Formula, Space group, Case, Method, Result
ordered Hf0.75Zr0.25S0.5Se1.5, "Pm, no. 6", "sheet, 1-layer slab", HSE06+D3, cleavage energy Ecl 0.2 J/m2
Ir2NiO6, "P42/mnm, no. 136", -, hybrid DFT (HSE06), computed electronic band gap 0.0 eV
wolframite-type ScTaO4, P2/c, "K substituting for Sc, 1 in 8", DFT-PBEsol, cell spin magnetic moment 2 Bohr magnetons; largest local spin magnetic moment μ_spin 0.414 Bohr magnetons
Cu2S2SiTe2Zn, "C2, no. 5", "Br dopant on a S site (Br_S), 1-in-8 replacement", DFT-PBEsol, substitution energy 1.4 eV